Relaxed structures from a DFT study of In on Si's site at the Si core of the Frank partial of vacancy type in SiC (P63mc)

They can include metastable forms and reference structures, such as a clean host or a free molecule. Learned potentials proposed many of the starting structures, and made any amorphous part.

The defect in the perfect supercell (C384InSi383, charge -1), relaxed in r2SCAN:
768
Lattice="15.992 -20.1532 0 15.992 20.1532 0 0 0 12.3107" pbc="T T T"
In 15.989 -20.143 0
C 15.991 -18.016 0
Si 17.774 -17.592 0
C 17.794 -15.698 0
Si 15.992 -15.117 0
C 10.659 -13.224 0
C 15.992 -13.218 0
C 21.324 -13.226 0
Si 14.215 -12.591 0
Si 19.546 -12.592 0
C 8.883 -10.701 0
C 14.215 -10.695 0
C 19.547 -10.696 0
Si 10.66 -10.075 0
Si 15.992 -10.074 0
Si 21.323 -10.077 0
C 10.661 -8.187 0
C 15.992 -8.185 0
C 21.323 -8.188 0
Si 7.109 -7.56 0
Si 12.438 -7.556 0
Si 17.769 -7.556 0
Si 23.1 -7.558 0
C 7.112 -5.666 0
C 12.44 -5.662 0
C 17.769 -5.661 0
C 23.098 -5.664 0
Si 5.334 -5.042 0
Si 10.663 -5.039 0
Si 15.992 -5.039 0
Si 21.323 -5.039 0
Si 26.654 -5.04 0
C 5.338 -3.155 0
C 10.665 -3.151 0
C 15.992 -3.15 0
C 21.32 -3.151 0
C 26.649 -3.152 0
Si 3.554 -2.528 0
Si 8.887 -2.52 0
Si 14.216 -2.519 0
Si 19.545 -2.52 0
Si 24.875 -2.52 0
C 29.975 -0.708 0
C 3.558 -0.632 0
C 8.891 -0.626 0
C 14.217 -0.625 0
C 19.543 -0.625 0
C 24.864 -0.626 0
Si 5.33 -0.005 0
Si 10.664 -0.002 0
Si 15.992 -0.001 0
Si 21.32 -0.002 0
Si 26.644 -0.005 0
C 5.333 1.887 0
C 10.665 1.887 0
C 15.992 1.887 0
C 21.32 1.887 0
C 26.65 1.887 0
Si 7.107 2.517 0
Si 12.439 2.518 0
Si 17.769 2.518 0
Si 23.099 2.517 0
Si 28.434 2.518 0
C 7.11 4.413 0
C 12.44 4.412 0
C 17.769 4.412 0
C 23.098 4.413 0
C 28.431 4.42 0
Si 5.331 5.036 0
Si 10.662 5.036 0
Si 15.992 5.036 0
Si 21.323 5.036 0
Si 26.655 5.037 0
C 10.662 6.924 0
C 15.992 6.923 0
C 21.322 6.924 0
Si 8.884 7.556 0
Si 14.215 7.555 0
Si 19.546 7.555 0
Si 24.876 7.557 0
C 8.884 9.45 0
C 14.215 9.448 0
C 19.546 9.448 0
Si 10.661 10.073 0
Si 15.992 10.073 0
Si 21.323 10.072 0
C 10.66 11.96 0
C 15.992 11.958 0
C 21.325 11.958 0
Si 12.437 12.592 0
Si 17.768 12.594 0
C 12.435 14.482 0
C 17.769 14.485 0
Si 15.991 15.126 0
C 15.991 17.018 0
Si 14.177 17.617 0
Si 15.1 -17.591 1.543
Si 13.321 -15.101 1.543
Si 18.663 -15.102 1.541
C 13.321 -13.213 1.539
C 18.661 -13.214 1.543
Si 11.547 -12.591 1.539
Si 16.881 -12.591 1.539
C 11.547 -10.696 1.539
C 16.881 -10.695 1.539
C 22.211 -10.701 1.539
Si 7.996 -10.078 1.539
Si 13.326 -10.075 1.539
Si 18.658 -10.075 1.539
C 7.997 -8.19 1.539
C 13.327 -8.186 1.539
C 18.658 -8.186 1.539
C 23.987 -8.19 1.539
Si 9.773 -7.557 1.539
Si 15.104 -7.556 1.539
Si 20.434 -7.557 1.539
Si 25.765 -7.56 1.539
C 9.776 -5.663 1.539
C 15.104 -5.661 1.539
C 20.434 -5.662 1.539
C 25.763 -5.666 1.539
Si 7.998 -5.04 1.539
Si 13.328 -5.039 1.539
Si 18.658 -5.039 1.539
Si 23.988 -5.04 1.539
C 2.683 -3.175 1.541
C 8.002 -3.152 1.539
C 13.329 -3.15 1.539
C 18.656 -3.15 1.539
C 23.984 -3.152 1.539
Si 6.222 -2.521 1.539
Si 11.552 -2.52 1.539
Si 16.881 -2.519 1.539
Si 22.209 -2.52 1.539
Si 27.536 -2.52 1.544
C 6.229 -0.626 1.539
C 11.554 -0.625 1.539
C 16.88 -0.625 1.539
C 22.204 -0.625 1.539
Si 8 -0.002 1.538
Si 13.328 -0.002 1.539
Si 18.656 -0.001 1.539
Si 23.982 -0.003 1.54
Si 29.279 -0.015 1.542
C 2.667 1.888 1.538
C 8 1.887 1.539
C 13.329 1.887 1.539
C 18.656 1.887 1.539
C 23.984 1.887 1.539
C 29.317 1.889 1.539
Si 4.44 2.516 1.54
Si 9.774 2.518 1.539
Si 15.104 2.518 1.539
Si 20.434 2.518 1.539
Si 25.765 2.517 1.539
C 4.447 4.416 1.541
C 9.775 4.413 1.539
C 15.104 4.412 1.539
C 20.433 4.412 1.539
C 25.763 4.414 1.539
Si 7.997 5.036 1.539
Si 13.327 5.036 1.539
Si 18.657 5.036 1.539
Si 23.988 5.036 1.539
C 7.997 6.925 1.539
C 13.327 6.923 1.539
C 18.657 6.924 1.539
C 23.987 6.926 1.539
Si 6.219 7.557 1.539
Si 11.55 7.555 1.539
Si 16.881 7.555 1.539
Si 22.211 7.555 1.539
C 11.55 9.449 1.539
C 16.881 9.448 1.539
C 22.211 9.449 1.539
Si 7.996 10.075 1.539
Si 13.327 10.073 1.539
Si 18.658 10.074 1.539
C 13.326 11.959 1.539
C 18.659 11.96 1.539
Si 15.104 12.593 1.538
Si 20.437 12.59 1.539
C 15.103 14.484 1.538
C 20.442 14.48 1.539
Si 13.323 15.104 1.544
Si 18.664 15.104 1.539
C 15.09 -15.697 1.56
C 29.306 -3.176 1.55
C 27.497 -0.626 1.562
Si 2.689 -0.015 1.568
Si 16.899 17.617 1.569
C 1.005 -0.708 1.731
C 15.991 -18.264 3.075
Si 17.767 -17.635 3.074
C 17.768 -15.733 3.076
Si 15.99 -15.101 3.083
C 10.659 -13.225 3.078
C 15.995 -13.213 3.082
C 21.325 -13.226 3.079
Si 14.215 -12.591 3.078
Si 19.547 -12.591 3.08
C 8.884 -10.701 3.078
C 14.215 -10.696 3.078
C 19.547 -10.696 3.079
Si 10.661 -10.076 3.078
Si 15.993 -10.075 3.078
Si 21.323 -10.077 3.078
C 10.662 -8.188 3.078
C 15.992 -8.185 3.078
C 21.323 -8.188 3.078
Si 7.108 -7.559 3.078
Si 12.438 -7.557 3.078
Si 17.769 -7.556 3.078
Si 23.1 -7.558 3.078
C 7.112 -5.666 3.078
C 12.44 -5.662 3.078
C 17.769 -5.662 3.078
C 23.098 -5.664 3.078
Si 5.333 -5.042 3.078
Si 10.663 -5.039 3.078
Si 15.992 -5.039 3.078
Si 21.322 -5.039 3.078
Si 26.652 -5.042 3.079
C 5.34 -3.155 3.079
C 10.665 -3.151 3.078
C 15.992 -3.15 3.078
C 21.32 -3.151 3.078
C 26.645 -3.156 3.081
Si 3.562 -2.52 3.078
Si 8.888 -2.52 3.078
Si 14.216 -2.519 3.077
Si 19.545 -2.52 3.078
Si 24.872 -2.521 3.08
C 3.599 -0.626 3.098
C 8.892 -0.626 3.077
C 14.217 -0.625 3.077
C 19.542 -0.625 3.078
C 24.857 -0.626 3.085
C 30.206 -0.632 3.075
Si 0.017 -0.015 3.104
Si 5.352 -0.002 3.087
Si 10.665 -0.002 3.077
Si 15.992 -0.001 3.077
Si 21.319 -0.002 3.078
Si 26.632 -0.002 3.087
C 5.338 1.888 3.079
C 10.665 1.887 3.078
C 15.992 1.887 3.077
C 21.32 1.887 3.078
C 26.646 1.889 3.081
Si 7.11 2.519 3.078
Si 12.44 2.518 3.078
Si 17.769 2.518 3.077
Si 23.098 2.518 3.078
Si 28.43 2.516 3.075
C 7.112 4.414 3.079
C 12.44 4.412 3.078
C 17.769 4.412 3.078
C 23.098 4.413 3.078
C 28.425 4.416 3.079
Si 5.332 5.036 3.078
Si 10.662 5.036 3.078
Si 15.992 5.036 3.078
Si 21.323 5.036 3.078
Si 26.652 5.037 3.078
C 10.662 6.924 3.078
C 15.992 6.923 3.078
C 21.322 6.925 3.078
Si 8.884 7.555 3.078
Si 14.215 7.555 3.078
Si 19.546 7.555 3.078
Si 24.876 7.557 3.078
C 8.884 9.45 3.078
C 14.215 9.447 3.078
C 19.546 9.449 3.078
Si 10.661 10.073 3.078
Si 15.992 10.073 3.077
Si 21.323 10.074 3.078
C 10.659 11.959 3.078
C 15.992 11.959 3.078
C 21.324 11.96 3.079
Si 12.437 12.589 3.079
Si 17.769 12.592 3.078
C 12.433 14.479 3.082
C 17.77 14.482 3.079
Si 15.988 15.104 3.082
C 15.986 16.977 3.09
Si 14.215 17.625 3.075
Si 15.105 -17.635 4.613
C 15.103 -15.736 4.618
Si 13.326 -15.116 4.616
Si 18.656 -15.116 4.615
C 13.326 -13.224 4.616
C 18.659 -13.224 4.617
Si 11.55 -12.596 4.616
Si 16.882 -12.59 4.618
C 11.55 -10.7 4.616
C 16.882 -10.695 4.618
C 22.212 -10.701 4.617
Si 7.996 -10.078 4.617
Si 13.327 -10.076 4.617
Si 18.658 -10.075 4.617
C 7.997 -8.19 4.617
C 13.327 -8.187 4.617
C 18.657 -8.186 4.617
C 23.987 -8.191 4.617
Si 9.773 -7.558 4.617
Si 15.104 -7.556 4.616
Si 20.434 -7.557 4.617
Si 25.764 -7.56 4.617
C 9.776 -5.664 4.617
C 15.104 -5.661 4.617
C 20.433 -5.663 4.616
C 25.761 -5.667 4.617
Si 7.998 -5.04 4.617
Si 13.328 -5.039 4.617
Si 18.657 -5.039 4.616
Si 23.986 -5.041 4.617
C 2.667 -3.152 4.616
C 8.003 -3.153 4.617
C 13.329 -3.15 4.616
C 18.656 -3.15 4.616
C 23.982 -3.153 4.618
C 29.314 -3.157 4.618
Si 6.225 -2.52 4.617
Si 11.553 -2.52 4.616
Si 16.88 -2.519 4.616
Si 22.208 -2.52 4.617
Si 27.539 -2.522 4.617
C 0.889 -0.626 4.646
C 6.24 -0.626 4.623
C 11.555 -0.625 4.616
C 16.879 -0.625 4.616
C 22.202 -0.626 4.619
C 27.534 -0.627 4.618
Si 2.67 -0.006 4.619
Si 8.007 -0.002 4.62
Si 13.329 -0.001 4.616
Si 18.655 -0.001 4.616
Si 23.978 -0.002 4.62
Si 29.319 -0.006 4.612
C 2.667 1.887 4.616
C 8.002 1.888 4.617
C 13.329 1.887 4.616
C 18.656 1.887 4.616
C 23.983 1.888 4.618
C 29.316 1.887 4.615
Si 4.442 2.516 4.616
Si 9.776 2.518 4.617
Si 15.104 2.518 4.616
Si 20.433 2.518 4.616
Si 25.763 2.519 4.617
C 4.444 4.414 4.617
C 9.776 4.413 4.617
C 15.104 4.412 4.616
C 20.433 4.413 4.616
C 25.761 4.415 4.618
Si 7.997 5.036 4.617
Si 13.328 5.036 4.616
Si 18.657 5.036 4.616
Si 23.987 5.037 4.617
C 7.998 6.925 4.617
C 13.327 6.923 4.616
C 18.657 6.924 4.617
C 23.987 6.926 4.617
Si 6.22 7.556 4.617
Si 11.55 7.555 4.616
Si 16.881 7.555 4.616
Si 22.211 7.556 4.617
C 11.549 9.448 4.617
C 16.881 9.448 4.616
C 22.211 9.45 4.617
Si 7.996 10.074 4.617
Si 13.327 10.071 4.617
Si 18.658 10.073 4.617
C 13.325 11.956 4.617
C 18.658 11.96 4.617
Si 15.102 12.589 4.618
Si 20.434 12.594 4.617
C 15.099 14.477 4.62
C 20.436 14.488 4.617
Si 13.325 15.11 4.617
Si 18.656 15.114 4.615
Si 16.877 17.633 4.619
C 15.99 -18.263 6.155
Si 17.768 -17.638 6.155
C 17.77 -15.738 6.155
Si 15.991 -15.116 6.155
C 10.661 -13.226 6.155
C 15.993 -13.223 6.155
C 21.325 -13.227 6.155
Si 14.216 -12.595 6.155
Si 19.547 -12.596 6.155
C 8.885 -10.702 6.155
C 14.216 -10.698 6.155
C 19.547 -10.699 6.155
Si 10.662 -10.077 6.155
Si 15.993 -10.074 6.155
Si 21.323 -10.078 6.155
C 10.662 -8.188 6.155
C 15.992 -8.185 6.155
C 21.322 -8.189 6.155
Si 7.108 -7.558 6.155
Si 12.439 -7.557 6.155
Si 17.769 -7.556 6.155
Si 23.099 -7.559 6.155
C 7.11 -5.664 6.155
C 12.44 -5.662 6.155
C 17.769 -5.661 6.155
C 23.097 -5.665 6.155
Si 5.331 -5.039 6.155
Si 10.664 -5.04 6.155
Si 15.992 -5.038 6.155
Si 21.322 -5.04 6.155
Si 26.651 -5.042 6.155
C 5.335 -3.152 6.155
C 10.667 -3.151 6.155
C 15.992 -3.15 6.155
C 21.318 -3.152 6.155
C 26.648 -3.154 6.155
Si 3.555 -2.519 6.155
Si 8.89 -2.52 6.155
Si 14.216 -2.519 6.155
Si 19.544 -2.52 6.155
Si 24.873 -2.521 6.155
C 3.565 -0.626 6.155
C 8.899 -0.626 6.155
C 14.217 -0.625 6.155
C 19.54 -0.625 6.155
C 24.87 -0.626 6.155
C 30.203 -0.627 6.155
Si 0.001 -0.002 6.155
Si 5.339 -0.003 6.155
Si 10.669 -0.002 6.155
Si 15.992 -0.001 6.155
Si 21.316 -0.001 6.155
Si 26.651 -0.003 6.155
C 5.335 1.887 6.155
C 10.666 1.887 6.155
C 15.992 1.887 6.155
C 21.319 1.888 6.155
C 26.65 1.888 6.155
Si 7.11 2.517 6.155
Si 12.441 2.518 6.155
Si 17.769 2.518 6.155
Si 23.097 2.519 6.155
Si 28.431 2.516 6.155
C 7.11 4.413 6.155
C 12.44 4.412 6.155
C 17.769 4.412 6.155
C 23.096 4.414 6.155
C 28.428 4.414 6.155
Si 5.33 5.036 6.155
Si 10.663 5.036 6.155
Si 15.992 5.036 6.155
Si 21.322 5.037 6.155
Si 26.653 5.037 6.155
C 10.662 6.924 6.155
C 15.992 6.923 6.155
C 21.322 6.925 6.155
Si 8.885 7.556 6.155
Si 14.215 7.554 6.155
Si 19.546 7.556 6.155
Si 24.877 7.556 6.155
C 8.885 9.45 6.155
C 14.216 9.446 6.155
C 19.546 9.449 6.155
Si 10.661 10.073 6.155
Si 15.993 10.072 6.155
Si 21.323 10.075 6.155
C 10.66 11.96 6.155
C 15.993 11.956 6.155
C 21.324 11.962 6.155
Si 12.437 12.591 6.155
Si 17.769 12.593 6.155
C 12.434 14.484 6.155
C 17.769 14.486 6.155
Si 15.989 15.109 6.155
C 15.989 16.994 6.155
Si 14.213 17.631 6.155
Si 15.105 -17.635 7.697
C 15.103 -15.735 7.692
Si 13.326 -15.116 7.694
Si 18.656 -15.116 7.695
C 13.326 -13.224 7.694
C 18.659 -13.224 7.693
Si 11.55 -12.596 7.694
Si 16.882 -12.59 7.692
C 11.55 -10.7 7.694
C 16.882 -10.695 7.693
C 22.212 -10.701 7.694
Si 7.996 -10.078 7.694
Si 13.327 -10.076 7.694
Si 18.658 -10.075 7.693
C 7.997 -8.19 7.694
C 13.327 -8.187 7.694
C 18.657 -8.186 7.694
C 23.987 -8.191 7.694
Si 9.773 -7.558 7.694
Si 15.104 -7.556 7.694
Si 20.434 -7.557 7.694
Si 25.764 -7.56 7.694
C 9.776 -5.664 7.694
C 15.104 -5.661 7.694
C 20.433 -5.663 7.694
C 25.761 -5.667 7.693
Si 7.998 -5.04 7.694
Si 13.328 -5.039 7.694
Si 18.657 -5.039 7.694
Si 23.986 -5.041 7.693
C 2.667 -3.152 7.694
C 8.003 -3.152 7.693
C 13.329 -3.15 7.694
C 18.656 -3.15 7.694
C 23.982 -3.153 7.693
C 29.314 -3.157 7.692
Si 6.225 -2.52 7.693
Si 11.553 -2.52 7.694
Si 16.88 -2.519 7.694
Si 22.208 -2.52 7.693
Si 27.539 -2.522 7.694
C 0.889 -0.626 7.664
C 6.24 -0.626 7.688
C 11.555 -0.625 7.695
C 16.879 -0.625 7.694
C 22.202 -0.626 7.692
C 27.534 -0.627 7.692
Si 2.67 -0.007 7.692
Si 8.007 -0.002 7.691
Si 13.329 -0.001 7.695
Si 18.655 -0.001 7.694
Si 23.978 -0.002 7.691
Si 29.319 -0.006 7.698
C 2.667 1.887 7.695
C 8.002 1.888 7.694
C 13.329 1.887 7.694
C 18.656 1.887 7.694
C 23.983 1.888 7.693
C 29.316 1.887 7.695
Si 4.442 2.516 7.695
Si 9.776 2.518 7.694
Si 15.104 2.518 7.694
Si 20.433 2.518 7.694
Si 25.763 2.519 7.693
C 4.444 4.414 7.694
C 9.776 4.413 7.694
C 15.104 4.412 7.694
C 20.433 4.413 7.694
C 25.761 4.415 7.693
Si 7.997 5.036 7.694
Si 13.328 5.036 7.694
Si 18.657 5.036 7.694
Si 23.987 5.037 7.694
C 7.998 6.925 7.694
C 13.327 6.923 7.694
C 18.657 6.924 7.694
C 23.986 6.926 7.694
Si 6.22 7.556 7.694
Si 11.55 7.555 7.694
Si 16.881 7.555 7.694
Si 22.211 7.556 7.694
C 11.549 9.448 7.694
C 16.881 9.448 7.694
C 22.211 9.45 7.694
Si 7.996 10.074 7.694
Si 13.327 10.071 7.694
Si 18.658 10.073 7.694
C 13.325 11.956 7.693
C 18.658 11.96 7.694
Si 15.102 12.589 7.693
Si 20.434 12.594 7.694
C 15.1 14.477 7.691
C 20.436 14.488 7.694
Si 13.325 15.11 7.693
Si 18.656 15.114 7.695
Si 16.877 17.633 7.691
C 15.991 -18.264 9.235
Si 17.767 -17.635 9.237
C 17.768 -15.733 9.235
Si 15.99 -15.101 9.227
C 10.659 -13.225 9.233
C 15.995 -13.213 9.228
C 21.325 -13.226 9.232
Si 14.215 -12.591 9.233
Si 19.547 -12.591 9.231
C 8.884 -10.701 9.233
C 14.215 -10.696 9.232
C 19.547 -10.696 9.231
Si 10.661 -10.076 9.232
Si 15.993 -10.075 9.232
Si 21.323 -10.077 9.232
C 10.662 -8.188 9.232
C 15.992 -8.185 9.233
C 21.323 -8.188 9.233
Si 7.108 -7.559 9.233
Si 12.438 -7.557 9.233
Si 17.769 -7.556 9.233
Si 23.1 -7.558 9.233
C 7.112 -5.666 9.232
C 12.44 -5.662 9.233
C 17.769 -5.662 9.233
C 23.098 -5.664 9.233
Si 5.333 -5.042 9.233
Si 10.663 -5.039 9.233
Si 15.992 -5.039 9.233
Si 21.322 -5.039 9.233
Si 26.652 -5.042 9.231
C 5.34 -3.155 9.231
C 10.665 -3.151 9.233
C 15.992 -3.15 9.233
C 21.32 -3.151 9.233
C 26.645 -3.156 9.229
Si 3.562 -2.52 9.232
Si 8.888 -2.52 9.233
Si 14.216 -2.519 9.233
Si 19.545 -2.52 9.233
Si 24.872 -2.521 9.23
C 3.599 -0.626 9.213
C 8.892 -0.626 9.233
C 14.217 -0.625 9.233
C 19.542 -0.625 9.233
C 24.857 -0.626 9.225
C 30.206 -0.632 9.235
Si 0.017 -0.015 9.207
Si 5.352 -0.002 9.223
Si 10.665 -0.002 9.233
Si 15.992 -0.001 9.233
Si 21.319 -0.002 9.232
Si 26.632 -0.002 9.223
C 5.338 1.888 9.232
C 10.665 1.887 9.233
C 15.992 1.887 9.233
C 21.32 1.887 9.233
C 26.646 1.889 9.23
Si 7.11 2.519 9.232
Si 12.44 2.518 9.233
Si 17.769 2.518 9.233
Si 23.098 2.518 9.233
Si 28.43 2.517 9.236
C 7.112 4.414 9.232
C 12.44 4.412 9.233
C 17.769 4.412 9.233
C 23.098 4.413 9.233
C 28.425 4.416 9.231
Si 5.332 5.036 9.232
Si 10.662 5.036 9.233
Si 15.992 5.036 9.233
Si 21.323 5.036 9.233
Si 26.652 5.037 9.232
C 10.662 6.924 9.233
C 15.992 6.923 9.233
C 21.322 6.925 9.233
Si 8.884 7.555 9.233
Si 14.215 7.555 9.233
Si 19.546 7.556 9.233
Si 24.876 7.557 9.233
C 8.884 9.45 9.233
C 14.215 9.447 9.233
C 19.546 9.449 9.233
Si 10.661 10.073 9.233
Si 15.992 10.073 9.233
Si 21.323 10.074 9.232
C 10.659 11.959 9.233
C 15.992 11.959 9.233
C 21.324 11.96 9.232
Si 12.437 12.589 9.231
Si 17.769 12.592 9.232
C 12.433 14.479 9.229
C 17.77 14.482 9.232
Si 15.988 15.104 9.228
C 15.986 16.977 9.221
Si 14.215 17.625 9.235
C 1.005 -0.708 10.579
C 27.497 -0.626 10.748
Si 2.689 -0.016 10.742
Si 16.899 17.617 10.741
Si 15.1 -17.591 10.768
C 15.09 -15.697 10.751
Si 13.322 -15.101 10.767
Si 18.664 -15.102 10.77
C 13.321 -13.213 10.771
C 18.661 -13.214 10.768
Si 11.547 -12.591 10.772
Si 16.881 -12.591 10.772
C 11.547 -10.696 10.772
C 16.881 -10.695 10.772
C 22.211 -10.701 10.772
Si 7.996 -10.078 10.771
Si 13.326 -10.075 10.772
Si 18.658 -10.075 10.771
C 7.997 -8.19 10.771
C 13.327 -8.186 10.772
C 18.658 -8.186 10.772
C 23.987 -8.19 10.772
Si 9.773 -7.557 10.771
Si 15.104 -7.556 10.772
Si 20.435 -7.557 10.772
Si 25.765 -7.56 10.772
C 9.776 -5.663 10.771
C 15.104 -5.661 10.772
C 20.434 -5.662 10.772
C 25.763 -5.666 10.772
Si 7.998 -5.04 10.771
Si 13.328 -5.039 10.772
Si 18.658 -5.039 10.772
Si 23.988 -5.04 10.772
C 2.683 -3.175 10.769
C 8.002 -3.152 10.771
C 13.329 -3.15 10.772
C 18.656 -3.15 10.772
C 23.984 -3.152 10.771
C 29.306 -3.175 10.76
Si 6.222 -2.521 10.772
Si 11.552 -2.52 10.772
Si 16.881 -2.519 10.772
Si 22.209 -2.52 10.772
Si 27.536 -2.52 10.766
C 6.228 -0.626 10.771
C 11.554 -0.625 10.772
C 16.88 -0.625 10.772
C 22.204 -0.625 10.771
Si 8 -0.002 10.773
Si 13.328 -0.002 10.772
Si 18.656 -0.001 10.772
Si 23.982 -0.003 10.77
Si 29.278 -0.015 10.769
C 2.667 1.888 10.772
C 8 1.887 10.772
C 13.329 1.887 10.772
C 18.656 1.887 10.772
C 23.984 1.887 10.771
C 29.317 1.889 10.771
Si 4.44 2.516 10.771
Si 9.774 2.518 10.772
Si 15.104 2.518 10.772
Si 20.434 2.518 10.772
Si 25.765 2.517 10.772
C 4.447 4.416 10.77
C 9.775 4.413 10.772
C 15.104 4.412 10.772
C 20.433 4.412 10.772
C 25.763 4.414 10.772
Si 7.997 5.036 10.772
Si 13.327 5.036 10.772
Si 18.657 5.036 10.772
Si 23.988 5.036 10.772
C 7.997 6.925 10.772
C 13.327 6.923 10.772
C 18.657 6.924 10.772
C 23.987 6.926 10.772
Si 6.219 7.557 10.772
Si 11.55 7.555 10.772
Si 16.881 7.555 10.772
Si 22.211 7.555 10.772
C 11.55 9.449 10.772
C 16.881 9.448 10.772
C 22.211 9.449 10.771
Si 7.996 10.075 10.772
Si 13.327 10.073 10.772
Si 18.658 10.074 10.772
C 13.326 11.959 10.771
C 18.659 11.96 10.772
Si 15.104 12.593 10.773
Si 20.437 12.59 10.772
C 15.102 14.483 10.772
C 20.442 14.48 10.771
Si 13.323 15.104 10.766
Si 18.664 15.104 10.772
